Na$_3$LuCl$_6$ (sodium lutetium chloride) in R-3 by BLYP+D3 (remark: doubtful: it includes the strain energy of another functional's geometry) => heat of formation -2.35 eV/atom
Cd$_5$Se$_5$TeZn in P3, neutral Te$_{Cd}$ defect (site 2 of 3), 36-atom supercell by HSE06 => calculated widest gap in the density of states around E$_F$ 1.296 eV, calculated energy gap between occupied and unoccupied states 1.296 eV